| Compound | Symmetry | System | Functional | Remark | Common logarithm of the equilibrium S-to-host atom ratio in solid solution at 100 °C | Common logarithm of the equilibrium S-to-host atom ratio in solid solution at 400 °C | Common logarithm of the equilibrium S-to-host atom ratio in solid solution at 800 °C |
|---|---|---|---|---|---|---|---|
| orthorhombic RhSi | #62 | sulfur interstitial (Sᵢ), p(S₂) = 1 bar, compound formation neglected | PBEsol on rescaled r²SCAN geometries | not checked against measurements | -45.5 | -27.7 | -19.5 |
| AuAl2 | Fm-3m | interstitial S, S takes a site of Au and pushes that atom out, under 1 bar of S2, if no compound forms | r2SCAN meta-GGA | not checked against measurements; the lowest interstitial has a host atom off its site, which may take a high barrier to reach; in the undisturbed crystal it would dissolve less, bind to vacancies more strongly and perhaps move faster | -18.9 | -12.3 | -9.2 |
| tetragonal Ru₂Al₃ | #139 | sulfur interstitial (Sᵢ), p(S₂) = 1 bar, compound formation neglected | r2SCAN meta-GGA | not checked against measurements | -28.6 | -18.4 | -13.6 |